Simulation summary

| Compound | Space group | Case | Theory | Surface energy per unit area [J m⁻²] |
|---|---|---|---|---|
| vacancy-ordered double perovskite Rb2ZrCl6 | Fm-3m | (111) surface, 11.7 Å film | GGA-PBEsol | 0.06 |
| La1 O6 Sb1 Sn1(11-20) slab | No. 149 | film 5.3 angstroms in thickness | MACE-MPA-0 (machine-learned potential) | 1.11 |